Simulation summary

At the r2SCAN+rVV10 level, Ag2MgBr4 (space group I-42m) shows an electrons per atom (filled shells, Ag 4d) of 9.9, a band centre from the valence band top (filled shells, Ag 4d) of -2.02 eV, an electrons per atom (filled shells, Br 4p) of 5.6 and a band centre from the valence band top (filled shells, Br 4p) of -2.40 eV.
According to r2SCAN+U, Mn2PuO6 (space group Pnnm) has an electrons per atom (filled shells, Mn 3d) of 4.9, a band centre from the valence band top (filled shells, Mn 3d) of -4.00 eV, an electrons per atom (filled shells, Pu 6d) of 1.5, a band centre from the valence band top (filled shells, Pu 6d) of -4.92 eV, an electrons per atom (filled shells, Pu 5f) of 4.8 and a band centre from the valence band top (filled shells, Pu 5f) of -2.50 eV.
At the r²SCAN level, BaTiGeO5 (space group C2/c) shows an electrons per atom (filled shells, Ge 4p) of 1.0, a band centre from the valence band top (filled shells, Ge 4p) of -3.80 eV, an electrons per atom (filled shells, O 2p) of 5.1 and a band centre from the valence band top (filled shells, O 2p) of -1.95 eV.
At the r2SCAN+U level, ZnMoF5 (space group P21/c) shows an electrons per atom (filled shells, Zn 3d) of 9.9, a band centre from the valence band top (filled shells, Zn 3d) of -4.94 eV, an electrons per atom (filled shells, Mo 4d) of 3.8, a band centre from the valence band top (filled shells, Mo 4d) of -2.50 eV, an electrons per atom (filled shells, F 2p) of 5.7 and a band centre from the valence band top (filled shells, F 2p) of -4.57 eV.
At the r²SCAN level, La6Ir3Se (space group P21/m) shows an electrons per atom (filled shells, Se 4p) of 4.6 and a band centre from the Fermi level (filled shells, Se 4p) of -3.88 eV.
At the r²SCAN level, Ba5In2Al3Sn (space group P-6m2) shows an electrons per atom (filled shells, Al 3p) of 2.5, a band centre from the Fermi level (filled shells, Al 3p) of -2.38 eV, an electrons per atom (filled shells, Sn 5s) of 1.7, a band centre from the Fermi level (filled shells, Sn 5s) of -6.22 eV, an electrons per atom (filled shells, Sn 5p) of 4.2 and a band centre from the Fermi level (filled shells, Sn 5p) of -0.84 eV.
According to r2SCAN+rVV10, C20H14ClNO2 (space group P-1) has an electrons per atom (filled shells, N 2p) of 3.5, a band centre from the valence band top (filled shells, N 2p) of -4.28 eV, an electrons per atom (filled shells, Cl 3p) of 5.1 and a band centre from the valence band top (filled shells, Cl 3p) of -3.55 eV.
At the r²SCAN level, Y3ScGa12 (space group P4/mmm) shows an electrons per atom (filled shells, Ga 4p) of 1.9 and a band centre from the Fermi level (filled shells, Ga 4p) of -3.39 eV.
At the r2SCAN+rVV10 level, C8H20Cu3N2O14P4 (space group P-1) shows an electrons per atom (filled shells, C 2p) of 3.0, a band centre from the valence band top (filled shells, C 2p) of -5.38 eV, an electrons per atom (filled shells, P 3p) of 1.3, a band centre from the valence band top (filled shells, P 3p) of -5.71 eV, an electrons per atom (filled shells, O 2p) of 5.0 and a band centre from the valence band top (filled shells, O 2p) of -3.54 eV.
At the r²SCAN level, V2Ru3Ge (space group Cmmm) shows an electrons per atom (filled shells, Ge 4p) of 2.8 and a band centre from the Fermi level (filled shells, Ge 4p) of -5.06 eV.
At the r²SCAN level, Ba2Pt2GaSn3 (space group Cm) shows an electrons per atom (filled shells, Ga 4p) of 2.4, a band centre from the Fermi level (filled shells, Ga 4p) of -2.94 eV, an electrons per atom (filled shells, Sn 5s) of 1.5, a band centre from the Fermi level (filled shells, Sn 5s) of -7.30 eV, an electrons per atom (filled shells, Sn 5p) of 3.0 and a band centre from the Fermi level (filled shells, Sn 5p) of -2.91 eV.
At the r2SCAN+U level, La4MgMn3O12 (space group P-1) shows an electrons per atom (filled shells, La 5d) of 1.1, a band centre from the Fermi level (filled shells, La 5d) of -4.40 eV, an electrons per atom (filled shells, La 4f) of 0.2, a band centre from the Fermi level (filled shells, La 4f) of -3.48 eV, an electrons per atom (filled shells, Mn 3d) of 4.9 and a band centre from the Fermi level (filled shells, Mn 3d) of -4.76 eV.
At the r²SCAN level, AgAuF (space group P3m1) shows an electrons per atom (filled shells, Ag 4d) of 9.8, a band centre from the Fermi level (filled shells, Ag 4d) of -3.49 eV, an electrons per atom (filled shells, Au 5d) of 9.8, a band centre from the Fermi level (filled shells, Au 5d) of -3.32 eV, an electrons per atom (filled shells, F 2p) of 5.7 and a band centre from the Fermi level (filled shells, F 2p) of -4.24 eV.
At the r²SCAN level, Nb6WPt (space group I4/mmm) shows an electrons per atom (filled shells, Nb 4d) of 4.2, a band centre from the Fermi level (filled shells, Nb 4d) of -2.09 eV, an electrons per atom (filled shells, W 5d) of 5.0, a band centre from the Fermi level (filled shells, W 5d) of -2.13 eV, an electrons per atom (filled shells, Pt 5d) of 8.7 and a band centre from the Fermi level (filled shells, Pt 5d) of -4.41 eV.
According to r²SCAN, Pd5CdSe (space group P4/mmm) has an electrons per atom (filled shells, Pd 4d) of 9.4, a band centre from the Fermi level (filled shells, Pd 4d) of -2.68 eV, an electrons per atom (filled shells, Cd 4d) of 10, a band centre from the Fermi level (filled shells, Cd 4d) of -8.59 eV, an electrons per atom (filled shells, Se 4p) of 4.2 and a band centre from the Fermi level (filled shells, Se 4p) of -5.71 eV.
At the r²SCAN level, CaY3Zn4 (space group P4/mmm) shows an electrons per atom (filled shells, Y 4d) of 2.6, a band centre from the Fermi level (filled shells, Y 4d) of -1.72 eV, an electrons per atom (filled shells, Zn 3d) of 10 and a band centre from the Fermi level (filled shells, Zn 3d) of -7.21 eV.
At the r²SCAN level, ScAu2Zn2Ga2 (space group R-3m) shows an electrons per atom (filled shells, Sc 3d) of 2.1, a band centre from the Fermi level (filled shells, Sc 3d) of -2.35 eV, an electrons per atom (filled shells, Au 5d) of 9.6, a band centre from the Fermi level (filled shells, Au 5d) of -5.60 eV, an electrons per atom (filled shells, Zn 3d) of 10 and a band centre from the Fermi level (filled shells, Zn 3d) of -7.61 eV.
At the r²SCAN level, La2Rh4ZnP3 (space group P-4m2) shows an electrons per atom (filled shells, La 5d) of 2.3, a band centre from the Fermi level (filled shells, La 5d) of -3.08 eV, an electrons per atom (filled shells, La 4f) of 0.2, a band centre from the Fermi level (filled shells, La 4f) of -2.23 eV, an electrons per atom (filled shells, Rh 4d) of 8.4 and a band centre from the Fermi level (filled shells, Rh 4d) of -3.12 eV.
At the r²SCAN level, FeCo14Ge (space group P4/mmm) shows an electrons per atom (filled shells, Fe 3d) of 6.7, a band centre from the Fermi level (filled shells, Fe 3d) of -3.03 eV, an electrons per atom (filled shells, Co 3d) of 7.8, a band centre from the Fermi level (filled shells, Co 3d) of -2.87 eV, an electrons per atom (filled shells, Ge 4s) of 1.5 and a band centre from the Fermi level (filled shells, Ge 4s) of -10.17 eV.
At the r2SCAN+rVV10 level, C6H2KN3O7 (space group P21/m) shows an electrons per atom (filled shells, N 2p) of 1.8, a band centre from the valence band top (filled shells, N 2p) of -7.92 eV, an electrons per atom (filled shells, H 1s) of 0.6 and a band centre from the valence band top (filled shells, H 1s) of -6.12 eV.
At the r2SCAN+rVV10 level, SrPdNpSe3 (space group P21/m) shows an electrons per atom (filled shells, Pd 4d) of 9.2, a band centre from the Fermi level (filled shells, Pd 4d) of -2.38 eV, an electrons per atom (filled shells, Np 6d) of 2.2, an electrons per atom (filled shells, Np 5f) of 4.1, a band centre from the Fermi level (filled shells, Np 5f) of -0.89 eV and an electrons per atom (filled shells, Se 4p) of 4.7.
At the r²SCAN level, Mo2Pt9Zn (space group P4/mmm) shows an electrons per atom (filled shells, Mo 4d) of 5.1, a band centre from the Fermi level (filled shells, Mo 4d) of -3.49 eV, an electrons per atom (filled shells, Pt 5d) of 8.9, a band centre from the Fermi level (filled shells, Pt 5d) of -3.90 eV, an electrons per atom (filled shells, Zn 3d) of 10 and a band centre from the Fermi level (filled shells, Zn 3d) of -7.39 eV.
At the r²SCAN level, La3Pd2Ag4 (space group C2/m) shows an electrons per atom (filled shells, Ag 4d) of 9.8 and a band centre from the Fermi level (filled shells, Ag 4d) of -5.13 eV.
According to r2SCAN+rVV10, BaYTe2F (space group P4/mmm) has an electrons per atom (filled shells, Ba 5p) of 6.0, a band centre from the valence band top (filled shells, Ba 5p) of -13.58 eV, an electrons per atom (filled shells, Y 4d) of 1.6, a band centre from the valence band top (filled shells, Y 4d) of -3.75 eV, an electrons per atom (filled shells, Te 5s) of 1.8 and a band centre from the valence band top (filled shells, Te 5s) of -10.27 eV.